Formula	Symmetry	Method	Result
Tl6ICl5	C2/m, #12	HSE06	calculated least direct gap 2.78 eV; calculated band gap with spin-orbit coupling 2.54 eV; calculated least direct gap with spin-orbit coupling 2.54 eV
ScMn3Ni8	P3m1, #156	r²SCAN with spin–orbit coupling	magnetic anisotropy constant 0.49 MJ/m³; magnetic anisotropy energy 0.041 meV per magnetic atom; magnetic anisotropy field 0.97 T; magnetic hardness parameter 0.62; bound on the energy product 316 kJ/m³; spin magnetisation 1.26 T
Cs3PaCl7	Cm, #8	r²SCAN+rVV10	electron density of states mass 14 m_e; effective density of conduction states at 300 K 1.4e+21 per cm³; distance to the next conduction band of its spin 0.00 eV; distance to the conduction bottom of the other spin 0.46 eV; hole density of states mass 19 m_e; effective density of valence states at 300 K 2.1e+21 per cm³
C9H10Br2N2O3	P-1, #2	r²SCAN with spin–orbit coupling	valence spin splitting 0.00 meV; valence spin splitting coefficient α 0.00 eV Å; conduction spin splitting 0.00 meV; conduction spin splitting coefficient α 0.00 eV Å
FrH2Cl3	C2/c, #15	r²SCAN+rVV10	electron density of states mass 0.38 m_e; effective density of conduction states at 300 K 5.8e+18 per cm³; distance to the next conduction band 0.85 eV; hole mass 3.6 m_e; hole density of states mass 3.7 m_e; effective density of valence states at 300 K 1.8e+20 per cm³
Nb4Ni5Sn5	I-4, #82	r2SCAN	field gradient Vzz (Nb) 1.80 ×10²¹ V/m²; field gradient's asymmetry (Nb) 0.67; quadrupole coupling size (Nb) 13.9 MHz; highest NQR line (Nb) 2.23 MHz
FeInZrS3	Cmcm, #63	r2SCAN	mean Bader basin volume (Fe) 12.0 Å³; mean Bader basin volume (In) 26.3 Å³; mean Bader basin volume (Zr) 12.9 Å³; mean Bader basin volume (S) 25.7 Å³
Zr3Ru4Sb	R-3m, #166	r2SCAN	plasma frequency 2.46 eV; rms Fermi velocity 2.57 ×10⁵ m/s; resistivity times mean free path 24.8 ×10⁻¹⁶ Ω m²; lowest plasma frequency 2.44 eV; highest plasma frequency 2.49 eV; resistivity times mean free path along best axis 22.3 ×10⁻¹⁶ Ω m²
Sr3FeGe2O9	P-3m1, #164	r²SCAN+U	unscreened plasma energy of free electrons 1.50 eV; least unscreened plasma energy over polarisations 0.96 eV; lowest plasmon 1.48 eV; width of clear window above plasmon 0.00 eV; sunlight absorbed by an opaque piece 79 %; daylight through a 10 nm film 89 %
PtCu2Ga2	C2/m, #12	r2SCAN	plasma frequency 6.48 eV; rms Fermi velocity 9.01 ×10⁵ m/s; resistivity times mean free path 11.3 ×10⁻¹⁶ Ω m²; lowest plasma frequency 5.64 eV; highest plasma frequency 7.55 eV; resistivity times mean free path along best axis 8.43 ×10⁻¹⁶ Ω m²
CdZnSe2	Pnma	r²SCAN+rVV10	density 5.74 g/cm³
In4SnSe7	Pmn21	r²SCAN+rVV10	mean Bader charge (In) 1.11 e; mean Bader charge (Sn) 0.93 e; mean Bader charge (Se) -0.77 e
Ga2Te2IBr	Cm, #8	r²SCAN shifted to the HSE06 gap with spin–orbit coupling	calculated onset above band gap 0.68 eV; onset of direct absorption at 10 per μm 3.09 eV; direct absorption at 589 nm 0.99 per μm; efficiency of an ideal solar cell 0.5 μm thick by direct absorption 14.5 %
MnCr2TeO8	Cmmm, #65	r²SCAN+U	electrons per atom (filled shells, Mn 3d) 4.8; band centre from the valence band top (filled shells, Mn 3d) -5.06 eV; electrons per atom (filled shells, Cr 3d) 4.0; band centre from the valence band top (filled shells, Cr 3d) -2.63 eV; electrons per atom (filled shells, Te 5s) 0.7; band centre from the valence band top (filled shells, Te 5s) -11.24 eV
La2MnPt3Ge4	P-4m2, #115	r2SCAN	states at the Fermi level per eV per atom of its element (La 5d) 0.49; states at the Fermi level per eV per atom of its element (La 4f) 0.092; states at the Fermi level per eV per atom of its element (Mn 3d) 0.41; states at the Fermi level per eV per atom of its element (Pt 5d) 0.25; states at the Fermi level per eV per atom of its element (Ge 4s) 0.058; states at the Fermi level per eV per atom of its element (Ge 4p) 0.31
TaNbRu	P3m1	r2SCAN	states at the Fermi level 0.36 per eV per atom